Simulation summary

compound & space group & case & functional & remark & result \\
\hline
BeGeN2 & Pna21 & (010) surface, 11.8 Å film & vdW-DF2 & doubtful: it includes the strain energy of another functional's geometry & surface energy 1.9 J/m2 \\
hexagonal lithium peroxide & - & Fe on the Li site (site 1 of 2), sublattice concentration 1/36 & DFT-LDA & doubtful: it includes the strain energy of another functional's geometry & substitution energy 3.2 eV \\